DFT results

## Cr5MnO16 [P2_1/c], element: Li
r2SCAN+U results
calculated electronic band gap with the voids filled by Li atoms: 1.31 eV

## CrO(AsO4) [Cc], element: Li
r2SCAN+U results
calculated electronic band gap with the voids filled by Li atoms: 1.14 eV

## As2CrO7 [C2], element: Li
r²SCAN results
calculated electronic band gap with the voids filled by Li atoms: 2.78 eV

## Cu3(PO4)2 [P-1], element: Li
r²SCAN results
calculated electronic band gap with the voids filled by Li atoms: 0.13 eV

## Ca2MnNiO6 [R3], element: Li
r2SCAN+U results
calculated electronic band gap with the voids filled by Li atoms: 0.97 eV

## F6NiSc [R-3], element: Li
r2SCAN+U results
calculated electronic band gap with the voids filled by Li atoms: 5.28 eV